{"compound": "Ru₂Co₁₁NiZn₂", "space_group": "I4/mmm", "method": "PBEsol", "density of states within about 0.4 eV of the Fermi level [states/eV per atom]": 1.552, "spin polarisation near the Fermi level [%]": -26.34, "largest spin moment on one atom [μB]": 1.467}
{"compound": "W₃Cr₃C₂N₄", "space_group": "P3m1", "system": "cell parameters taken from Nb₃Cr₃C₂N₄", "method": "r²SCAN", "density of states within about 0.4 eV of the Fermi level [states/eV per atom]": 0.483, "spin polarisation near the Fermi level [%]": 27.13, "largest spin moment on one atom [μB]": 2.656}